crystal, space group, method, result
Cu2CdGeSe4, Pmn21, r2SCAN, "Ge rms displacement from equilibrium along a, ⟨u_a²⟩^(1/2), at 298 K 0.098 Å; √⟨u_b²⟩ of Ge at 298 K 0.098 Å; rms vibrational amplitude of germanium in the c direction at 298 K 0.094 Å; Se rms displacement from equilibrium along a, ⟨u_a²⟩^(1/2), at 298 K 0.107 Å; √⟨u_b²⟩ of Se at 298 K 0.108 Å; rms vibrational amplitude of selenium in the c direction at 298 K 0.103 Å"
mullite-type Al₂Bi₂Ga₂O₉, -, r2SCAN, "Al rms displacement from equilibrium along a, ⟨u_a²⟩^(1/2), at 298 K 0.065 Å; √⟨u_b²⟩ of Al at 298 K 0.064 Å; rms vibrational amplitude of aluminum in the c direction at 298 K 0.067 Å; O rms displacement from equilibrium along a, ⟨u_a²⟩^(1/2), at 298 K 0.084 Å; √⟨u_b²⟩ of O at 298 K 0.081 Å; rms vibrational amplitude of oxygen in the c direction at 298 K 0.084 Å"
BaF₄H₂O₂Te, "Pmn2₁, #31", r2SCAN, "Ba rms displacement from equilibrium along a, ⟨u_a²⟩^(1/2), at 298 K 0.122 Å; √⟨u_b²⟩ of Ba at 298 K 0.111 Å; rms vibrational amplitude of barium in the c direction at 298 K 0.123 Å; H rms displacement from equilibrium along a, ⟨u_a²⟩^(1/2), at 298 K 0.173 Å; √⟨u_b²⟩ of H at 298 K 0.204 Å; rms vibrational amplitude of hydrogen in the c direction at 298 K 0.177 Å"
Br₂Cu₃O₄Sr₂, "I4/mmm, #139", r2SCAN, rms vibrational amplitude of bromine in the c direction at 298 K 0.136 Å; u_rms of Br perpendicular to c at 298 K 0.112 Å
Ag2MgGeS4, I-4, r2SCAN, rms vibrational amplitude of sulfur in the c direction at 298 K 0.131 Å; u_rms of S perpendicular to c at 298 K 0.120 Å
CaCl₆KU, "P3̄1c, #163", r²SCAN+U, rms vibrational amplitude of chlorine in the c direction at 298 K 0.229 Å; u_rms of Cl perpendicular to c at 298 K 0.208 Å
FeO₇RuY₂, "Imma, #74", r²SCAN+U, "Y rms displacement from equilibrium along a, ⟨u_a²⟩^(1/2), at 298 K 0.077 Å; √⟨u_b²⟩ of Y at 298 K 0.082 Å; rms vibrational amplitude of yttrium in the c direction at 298 K 0.079 Å; Fe rms displacement from equilibrium along a, ⟨u_a²⟩^(1/2), at 298 K 0.063 Å; √⟨u_b²⟩ of Fe at 298 K 0.065 Å; rms vibrational amplitude of iron in the c direction at 298 K 0.063 Å"
Na₂NiV₂O₄F₆·2H₂O, "P2₁/c, #14", r²SCAN+U, "Na rms displacement from equilibrium along a, ⟨u_a²⟩^(1/2), at 298 K 0.159 Å; √⟨u_b²⟩ of Na at 298 K 0.108 Å; rms vibrational amplitude of sodium in the c direction at 298 K 0.115 Å; Ni rms displacement from equilibrium along a, ⟨u_a²⟩^(1/2), at 298 K 0.086 Å; √⟨u_b²⟩ of Ni at 298 K 0.085 Å; rms vibrational amplitude of nickel in the c direction at 298 K 0.098 Å"
AlCa₂GeP, "P2₁/m, #11", r2SCAN, "Ge rms displacement from equilibrium along a, ⟨u_a²⟩^(1/2), at 298 K 0.102 Å; √⟨u_b²⟩ of Ge at 298 K 0.097 Å; rms vibrational amplitude of germanium in the c direction at 298 K 0.100 Å; P rms displacement from equilibrium along a, ⟨u_a²⟩^(1/2), at 298 K 0.140 Å; √⟨u_b²⟩ of P at 298 K 0.095 Å; rms vibrational amplitude of phosphorus in the c direction at 298 K 0.092 Å"
Cu2Te2O5Cl2, P-4, r2SCAN, rms vibrational amplitude of copper in the c direction at 298 K 0.087 Å; u_rms of Cu perpendicular to c at 298 K 0.121 Å; rms vibrational amplitude of tellurium in the c direction at 298 K 0.087 Å; u_rms of Te perpendicular to c at 298 K 0.110 Å; rms vibrational amplitude of chlorine in the c direction at 298 K 0.146 Å; u_rms of Cl perpendicular to c at 298 K 0.165 Å
O₂SeSr₂TeZn₂, "P3m1, #156", r2SCAN, rms vibrational amplitude of strontium in the c direction at 298 K 0.110 Å; u_rms of Sr perpendicular to c at 298 K 0.092 Å; rms vibrational amplitude of zinc in the c direction at 298 K 0.098 Å; u_rms of Zn perpendicular to c at 298 K 0.113 Å; rms vibrational amplitude of oxygen in the c direction at 298 K 0.097 Å; u_rms of O perpendicular to c at 298 K 0.103 Å
CaI₈Rb₆, "R3̄, #148", r²SCAN+rVV10, rms vibrational amplitude of rubidium in the c direction at 298 K 0.184 Å; u_rms of Rb perpendicular to c at 298 K 0.192 Å; rms vibrational amplitude of calcium in the c direction at 298 K 0.160 Å; u_rms of Ca perpendicular to c at 298 K 0.160 Å; rms vibrational amplitude of iodine in the c direction at 298 K 0.191 Å; u_rms of I perpendicular to c at 298 K 0.179 Å
K₂Co(H₂P₂O₇)₂·2H₂O, "P1̄, #2", r²SCAN+U, "O rms displacement from equilibrium along a, ⟨u_a²⟩^(1/2), at 298 K 0.134 Å; √⟨u_b²⟩ of O at 298 K 0.143 Å; rms vibrational amplitude of oxygen in the c direction at 298 K 0.127 Å"
MgO₆Pt₃, "Cmmm, #65", r2SCAN, "O rms displacement from equilibrium along a, ⟨u_a²⟩^(1/2), at 298 K 0.065 Å; √⟨u_b²⟩ of O at 298 K 0.066 Å; rms vibrational amplitude of oxygen in the c direction at 298 K 0.068 Å"
CrF₆Ir, "R3̄, #148", r²SCAN+U, rms vibrational amplitude of chromium in the c direction at 298 K 0.065 Å; u_rms of Cr perpendicular to c at 298 K 0.067 Å; rms vibrational amplitude of iridium in the c direction at 298 K 0.061 Å; u_rms of Ir perpendicular to c at 298 K 0.063 Å; rms vibrational amplitude of fluorine in the c direction at 298 K 0.101 Å; u_rms of F perpendicular to c at 298 K 0.092 Å
Br₃ClI₄Rb₈, "R3̄m, #166", r²SCAN+rVV10, rms vibrational amplitude of rubidium in the c direction at 298 K 0.182 Å; u_rms of Rb perpendicular to c at 298 K 0.181 Å; rms vibrational amplitude of iodine in the c direction at 298 K 0.181 Å; u_rms of I perpendicular to c at 298 K 0.183 Å; rms vibrational amplitude of bromine in the c direction at 298 K 0.183 Å; u_rms of Br perpendicular to c at 298 K 0.179 Å